Ba3SeS2 (space group P-3m1), at 600 K | r2SCAN+rVV10 | lattice thermal conductivity within one 100 nm grain (a): 1.8 W/(m K) | lattice thermal conductivity within one 100 nm grain (b): 1.8 W/(m K) | lattice thermal conductivity within one 100 nm grain (c): 1.7 W/(m K)
α-manganese(II) telluride (space group #194), at 300 kelvin | r2SCAN+rVV10 | frequency below which heat is carried in 100 nm grains (50%): 71 cm-1 | frequency below which heat is carried in 100 nm grains (90%): 127 cm-1
Ba2ThS6 (space group P42/nmc) | r2SCAN+rVV10 and r2SCAN | mean longitudinal polar phonon: 29 meV
orthorhombic Co5B16 (space group #51), at 600 kelvin | r2SCAN meta-GGA (remark: metallic, and in good metals electrons carry most of the heat; the lattice part leaves out scattering by electrons, so may be too high) | lattice thermal conductivity within one 100 nm grain (a): 3.9 W/(m K) | lattice thermal conductivity within one 100 nm grain (b): 7.7 W/(m K) | lattice thermal conductivity within one 100 nm grain (c): 5.1 W/(m K)
magnesium metasilicate post-perovskite (space group #63) | r2SCAN meta-GGA | band gap's slope at 300 K (by vibrations at a fixed lattice): -0.67 meV/K | band gap's zero point shift (by vibrations at a fixed lattice): -780 meV | band gap's shift at 300 K (by vibrations at a fixed lattice): -871 meV
cubic LaY3O6 (space group #206) | r2SCAN meta-GGA | electronic permittivity: 3.83 | ionic permittivity: 11.1 | refractive index: 1.96 | birefringence: 0.000 | reflectance below the gap: 0.105 | electronic polarisability: 18.2 Å³ per formula unit
tetragonal lithium calcium germanate (Li2CaGeO4) (space group #121), at 300 kelvin | r2SCAN meta-GGA | median free path (heat carriers): 20 nm | median speed (heat carriers): 3.6 km/s | median lifetime (heat carriers): 5.1 ps
hexagonal KPb2(CO3)2F (space group #194) | r2SCAN+rVV10 | energy above hull: 0.0 meV/atom | cohesive energy: 5.18 eV/atom | density: 5.94 g/cm³ | formation energy with spin-orbit coupling: -1.746 eV/atom; vs experimental value: density 5.807 g/cm³ (X-ray density)
monoclinic PrHo3S6 (space group #11) | r2SCAN meta-GGA | mean on site force constant (Pr): 119 N/m | mean on site force constant (Ho): 138 N/m | mean on site force constant (S): 111 N/m
cubic BaLa2O4 (space group #227), holes in the valence band | r2SCAN + SOC | Seebeck coefficient at 300 K (doping 1e+18 per cm³): 682 μV/K | Seebeck coefficient at 300 K (doping 1e+19 per cm³): 484 μV/K | Seebeck coefficient at 300 K (doping 1e+20 per cm³): 296 μV/K | Seebeck coefficient at 300 K (doping 1e+21 per cm³): 138 μV/K
AgInW2O8 (space group P2/c) | r2SCAN meta-GGA | static dielectric constant: 14
ZnNi9O10 (space group P-1) | r2SCAN+U | calculated band gap: 3.1 eV
monoclinic selenium disulfide (SeS2) (space group #5), holes in the valence band | r2SCAN + SOC | Seebeck coefficient at 600 K (doping 1e+18 per cm³): 643 μV/K | Seebeck coefficient at 600 K (doping 1e+19 per cm³): 445 μV/K | Seebeck coefficient at 600 K (doping 1e+20 per cm³): 252 μV/K | Seebeck coefficient at 600 K (doping 1e+21 per cm³): 99 μV/K
monoclinic Ba2GeP2 (space group #14), n-type conduction | HSE06 + SOC | Seebeck coefficient at 300 K (doping 1e+18 per cm³): -505 μV/K | Seebeck coefficient at 300 K (doping 1e+19 per cm³): -311 μV/K | Seebeck coefficient at 300 K (doping 1e+20 per cm³): -143 μV/K | Seebeck coefficient at 300 K (doping 1e+21 per cm³): -34 μV/K
hexagonal LuPt2B (space group #180), holes in the valence band | r2SCAN + SOC (remark: The undoped crystal's own electrons and holes change the coefficient by 10 μV/K or more up to 10²¹ per cm³ at 300 K, up to 10²¹ at 600 K and up to 10²¹ at 900 K, and the second set's often at heavier doping and lower temperature too. Those values, of which some even have their sign reversed, hang on the overlap, and on giving electrons and holes the same relaxation time. r2SCAN can close a real gap. HSE06 gives these bands no gap) | highest power factor over relaxation time (300 K): 2.4 ×10¹⁰ W/(m K² s) | highest power factor over relaxation time (600 K): 5.3 ×10¹⁰ W/(m K² s) | highest power factor over relaxation time (900 K): 3.9 ×10¹⁰ W/(m K² s)
tetragonal Ba(OH)Br·2H2O (space group #129), n-type conduction | r2SCAN + SOC | Seebeck coefficient at 600 K (doping 1e+18 per cm³): -557 μV/K | Seebeck coefficient at 600 K (doping 1e+19 per cm³): -359 μV/K | Seebeck coefficient at 600 K (doping 1e+20 per cm³): -168 μV/K | Seebeck coefficient at 600 K (doping 1e+21 per cm³): -40 μV/K